With HSE06 on r2SCAN geometries, we obtain for B substituting for C at an a-type threading edge dislocation (TED) in carborundum (No. 186) (4H crystal, dislocation running along [0001], b = 1/3⟨11-20⟩, plane of glide (1-100), energetically preferred core of those found, line coverage of one defect per 10.1 Å) (remark: not checked against measurements) a (0/-1) transition level above the bulk valence band maximum for the defect at the dislocation core of 1.68 eV. With r²SCAN, we obtain for As on Ga's site at the As core of the Lomer edge dislocation in GaAs (F-43m) (Burgers vector 1/2⟨110⟩, line along ⟨110⟩, glide plane (001), core structure: 5/7 ring, one defect per 16.0 Å of line) (remark: not checked against measurements; the crystal between the cell's cores is strongly sheared) an ε(+2/+1) − E_VBM in the bulk of 0.22 eV and an ε(+1/0) − E_VBM in the bulk of 0.61 eV.